We ran HSE06 ΔSCF on r²SCAN geometries on an O atom (neighbours Zn at 1.90 Å (which has 4 O), Zn at 1.94 Å (4 O), Zn at 1.95 Å (4 O), Zn at 1.99 Å (4 O)) in a-Ga-Zn-O (cation ratio Ga:Zn = 1:5) (defect-free, quenched sample 7) (remark: not checked against measurements; a learned potential made the glass) and found that its O 1s chemical shift in binding energy, referenced to the average of all O sites in the defect-free film is -0.44 eV. We ran r²SCAN ΔSCF on HSE06 geometries on an O atom (bonded to 2 Si at 1.60 to 1.61 Å with an angle of 155°; 5.3 Å from the defect's centre; 6.1 Å into the amorphous SiO2 from the other interface) at an O vacancy (charge +1; spin moment 1 μB; 4.6 Å into the amorphous SiO2 from the interface) in a stack of SiO2 on 4H-SiC(1-100) (remark: atoms' shifts narrowly missed their lab check; one small model of the interface; the mean of any spin-split line; atoms move off their sites) and found that its O 1s core-level shift with respect to the mean binding energy in the interior of a-SiO2 without the defect is 0.20 eV. We ran HSE06 ΔSCF on r²SCAN+rVV10 geometries on an O atom (in C8H20N2OTa; bonded to H and Ta, and to Ga of the surface) of the adsorbed product of the step O-Ta(NtBu)(NEt2)2* + H2O → O-Ta(NtBu)(NEt2)(OH)* + HNEt2 (earlier: Ta(NtBu)(NEt2)3 binds at O-H and loses NEt2 as HNEt2) on a-InGaZnO4 (6.9 OH/nm²) (coverage 0.86 per nm²) (remark: not checked against measurements; one small patch, and a learned potential made the glass; the surface is metastable, as it has a lower form; the product may have lower forms) and found that its ΔBE(O 1s) vs. gas-phase H2O (reference O bonded to 2 H) is -3.02 eV. When an O atom (bonded to Mo; accepting an H bond from N; one of 2 alike) of intact adsorbed MoO2Cl2 on AlN(10-10), with one NH2 on each top Al and one H on each top N (coverage 1.08 per nm²) is calculated with PBEsol ΔSCF on r²SCAN+rVV10 geometries (remark: not checked against measurements; less sure, as electrons probably drifted into a level that the hole pulls down), the O 1s core-level shift (CLS) from the line of O bound to Mo in gas-phase MoO2Cl2 is -3.69 eV. We ran r²SCAN ΔSCF on an O atom (neighbours Ga at 1.87 Å (which has 5 O), Zn at 1.91 Å (4 O), In at 2.07 Å (6 O); 2.4 Å from the defect) at an O vacancy holding one H (charge +1; as H on metal; the missing O was bonded to 1 In and 2 Ga; nearest metals Ga at 1.9 Å, Ga at 2.2 Å, In at 2.8 Å, In at 3.4 Å and In at 3.5 Å) in In-Ga-Zn oxide (amorphous, 3:1:1 metal atomic ratio) (remark: not checked against measurements; a learned potential made the glass; without the cell's charged background, about 0.2 eV higher per unit of positive charge) and found that its O 1s chemical shift in binding energy, referenced to the average of all O sites in the defect-free film is -0.32 eV. We ran PBEsol ΔSCF on HSE06 geometries on an O atom (bonded to 3 Hf at 2.06 to 2.14 Å; 1.9 Å from the defect's centre; 6.9 Å into the amorphous HfO2 from the interface) at an O vacancy (charge +2; 6.6 Å into the amorphous HfO2 from the interface) in a stack of HfO2 on Si(001) (remark: atoms' shifts narrowly missed their lab check; one small model of the interface; not converged with the cell's size) and found that its change in the same atom's O 1s binding energy on introducing the defect is 0.68 eV and its initial-state part of the defect-induced O 1s BE shift (same atom, with vs. without the defect) is 0.70 eV. When an O atom (in C6H16O4V; bonded to H and V; accepting 2 H bonds from O, donating an H bond to O; one of 2 alike) of the adsorbed product of the step O-VO(OiPr)2* + H2O → O-V(OH)2(OiPr)2* (earlier: VO(OiPr)3 binds at O-H and loses OiPr as iPrOH) on (101)-oriented α-cristobalite SiO2 with a single-silanol surface concentration of 4.9 × 10¹⁴ cm⁻² (coverage 0.61 per nm²) is calculated with HSE06 ΔSCF on r²SCAN+rVV10 geometries (remark: not checked against measurements; the product may have lower forms), the core-level O 1s binding-energy shift (relative to O bonded to V in gaseous VO(OiPr)3) is 0.69 eV. When an O atom (bonded to 3 Zr at 2.00 to 2.39 Å; 1.6 Å from the defect's centre; 2.0 Å into the amorphous ZrO2 from the interface) at an O vacancy (charge +1; spin moment 1 μB; 2.8 Å into the amorphous ZrO2 from the interface) in a stack of amorphous ZrO2 on amorphous SiO2 is calculated with HSE06 ΔSCF (remark: atoms' shifts narrowly missed their lab check; one small model of the interface; the mean of any spin-split line; includes a wider rearrangement of the stack; atoms move off their sites), the O 1s core-level shift with respect to the mean binding energy in the interior of a-ZrO2 without the defect is -0.23 eV. We ran LAK ΔSCF on r²SCAN geometries on an O atom (neighbours Ga at 1.80 Å (which has 4 O), Ga at 1.83 Å (4 O), Zn at 2.03 Å (5 O)) in a-Ga-Zn-O (cation ratio Ga:Zn = 5:1) (defect-free, quenched sample 7) (remark: not checked against measurements; a learned potential made the glass) and found that its O 1s chemical shift in binding energy, referenced to the average of all O sites in the defect-free film is -0.46 eV. When an O atom (bonded to Ru, and to Ti of the surface; one of 2 alike) of intact adsorbed RuO4 on clean anatase-TiO2(101) slab (coverage 0.86 per nm²) is calculated with r²SCAN ΔSCF on r²SCAN+rVV10 geometries (remark: not checked against measurements; less sure, as electrons probably drifted into a level that the hole pulls down), the O 1s core-level shift (CLS) from the line of O bound to Ru in gas-phase RuO4 is -1.30 eV and the electronic relaxation part of the oxygen 1s XPS shift, referenced to O attached to Ru in RuO4 vapour is -2.08 eV. When the O atom (of those within 4 Å) whose 1s level changes most at an O vacancy (charge 0) in a-In-Zn-O (cation ratio In:Zn = 1:2) is calculated with r²SCAN ΔSCF (remark: not checked against measurements; a learned potential made the glass; some sites may ionize in a larger cell; some sites aren't minima in HSE06; some sites include a lasting rearrangement of the glass), the ΔBE(O 1s) vs. the defect-free film's O mean, avg. of the 9 sites bonded to 1 In + 3 Zn is -0.03 eV. When an O atom (bonded to 2 Ga at 1.89 to 1.96 Å, 1 In at 2.14 Å and 1 Zn at 2.22 Å; 3.6 Å from the defect's centre; 2.6 Å into the amorphous InGa3Zn2O8 from the interface) at an O vacancy with 2 N in place of 2 O beside it (charge +6; 0.5 Å into the amorphous InGa3Zn2O8 from the interface) in a stack of amorphous InGa3Zn2O8 with an amorphous HfO2 overlayer is calculated with HSE06 ΔSCF (remark: atoms' shifts narrowly missed their lab check; one small model of the interface; includes a wider rearrangement of the stack; an unsure alignment; atoms move off their sites; the defect has rebonded away from its first site), the O 1s core-level shift with respect to the mean binding energy in the interior of a-InGa3Zn2O8 without the defect is 1.09 eV. When an O atom (bonded to 1 Ga at 1.89 Å and 3 Zn at 1.91 to 2.08 Å; 2.9 Å from the defect's centre; 3.8 Å into the amorphous InGaZn4O7 from the interface) at an O vacancy (charge 0; 1.0 Å into the amorphous InGaZn4O7 from the interface) in a stack of amorphous Al2O3 on amorphous InGaZn4O7 is calculated with PBEsol ΔSCF on HSE06 geometries (remark: atoms' shifts narrowly missed their lab check; one small model of the interface; includes a wider rearrangement of the stack; atoms move off their sites), the change in the same atom's O 1s binding energy on introducing the defect is -0.01 eV, the initial-state part of the defect-induced O 1s BE shift (same atom, with vs. without the defect) is 0.11 eV and the O 1s ΔBE, final-state part (with defect minus without, same atom) is -0.12 eV. When an O atom (bonded to C, and to Hf of the surface) of intact adsorbed acetic acid on fluorinated monoclinic HfO2(001), with 7.6 bridging F per nm² (coverage 0.95 per nm²) is calculated with HSE06 ΔSCF on r²SCAN+rVV10 geometries (remark: not checked against measurements; one of several forms of this termination; the surface is metastable, as it has a lower form), the O 1s core-level shift (CLS) from the line of O bound to C in gas-phase AcOH is 0.24 eV. When an O atom (bonded to H and C, and to Zn of the surface; donating an H bond to O) of intact adsorbed hexafluoroacetylacetone (enol) on hydroxyl-covered wurtzite-type ZnO(0001) bearing 5.6 bridge-bonded OH groups per square nanometer (coverage 0.92 per nm²) is calculated with PBEsol ΔSCF on r²SCAN+rVV10 geometries (remark: not checked against measurements; the slab has an unscreened polarization field; a bond of the surface opens), the O 1s core-level shift (CLS) vs. O bonded to H and C in gas-phase Hhfac is -4.40 eV. We ran HSE06 ΔSCF on an O atom (bonded to 2 Si at 1.60 to 1.72 Å with an angle of 138°; 3.4 Å from the defect's centre; 0.1 Å into the amorphous SiO2 from the interface) at interstitial H (charge -1; 2.6 Å into the Si from the interface) in a stack of SiO2/Si(110) stack (remark: atoms' shifts narrowly missed their lab check; one small model of the interface) and found that its change in the same atom's O 1s binding energy on introducing the defect is -1.24 eV.